When one Sc atom on free-standing monolayer 1H-MoTe2 with one Te vacancy in the upper face (at the transition state for passing through) is calculated with r²SCAN+rVV10, the sheet deformation energy is 3.40 eV.